Formula  Symmetry  System  Theory  Remark  Result  measured
TiMoTe4  -  atomically thin sheet  r²SCAN  doubtful  work function Φ 5.13 eV  -
MnP-type cobalt arsenide (010) surface  -  d_slab = 3.5 Å  PBE  -  surface energy 0.60 J m-2  -
K2BiSbF12  Cmmm  -  SevenNet-0 (machine-learned potential)  -  atomic volume 18.3 Å³ per atom  -
Zn4Se2STe  Pmm2  -  GLLB-SC  -  computed band gap 1.74 eV  -
Ga3AsSb2 (11-20) surface  P3m1, no. 156  d_slab = 4.2 Å  PBEsol  -  computed band gap 1.11 eV  -
Li2NaPb  Fm-3m, no. 225  -  PBEsol  doubtful  density of electronic states g(E) within roughly 0.4 eV on either side of the Fermi level 0.402 states/eV per atom  -
Ti4CN3  C2/m  (010) surface, 7.5 Å film  PBEsol  -  mean nearest-neighbour distance 2.022 Å; height difference between the highest and lowest nuclei in the film 6.072 Å; shortest interatomic distance 1.965 Å  -
Y3C2Br  P-3m1  (11-20) surface, 7.2 Å film  PBE  -  electron affinity χ 2.13 eV  -
Cs2LiSbIBr5  Cm  -  PET-OMat-S (machine-learned potential)  -  atomic volume 41.2 Å³ per atom  -
NbWTe2S2  -  atomically thin sheet  LDA  -  work function Φ 5.17 eV  -
In4GaP5  R3m, no. 160  -  HSE06+D3(BJ)-ATM  -  computed band gap 1.29 eV  Ga0.2In0.8P (alloy, F-43m): band gap = 1.54 eV (single crystal, 300 K, direct, absorption)
NbMoN2  P-6m2  Ta substituting for Nb, 1 in 8  r²SCAN  -  density of electronic states g(E) within roughly 0.4 eV on either side of the Fermi level 0.400 states/eV per atom  -
YAlO3  R-3  -  B3LYP  -  computed band gap 6.89 eV  -
AgCl  -  (001) film, about 11 Å thick  HSE06  -  computed Eg (direct) 3.836 eV  -
Bi2OS2  -  P incorporated on the S sublattice (P_S) (1-fold site) in a sheet, 12.5% P substitution  WC  -  computed largest Eg near the Fermi energy 0.709 eV; computed electronic gap between occupied and empty levels 0.000 eV  -
GaAl7As4Sb4  Cm, no. 8  -  PET-OMAD-S (machine-learned potential)  -  K0 57 GPa  -